Sr-doped ferroelectric ZrO<sub>2</sub> (Pca21, 6.25% cation substitution, 3.12% of O sites vacant for charge compensation) with dopants filling adjacent (001) cation planes one after another, relaxed lattice, Zr<sub>30</sub>Sr<sub>2</sub>O<sub>62</sub> simulation cell | DFT (PBEsol) (remark: not checked against measurements) | Hill bulk modulus 197 GPa | Hill shear modulus 85 GPa
t-ZrO<sub>2</sub> (space group P42/nmc) with 12.5% V on the cation sublattice and 3.12% compensating cation vacancies per cation site, fully relaxed, single Zr<sub>27</sub>V<sub>4</sub>O<sub>64</sub> SQS | r2SCAN+rVV10 (remark: not checked against measurements; the tetragonal cell is distorted, and is tetragonal only on average) | Hill bulk modulus 176 GPa | Hill shear modulus 52 GPa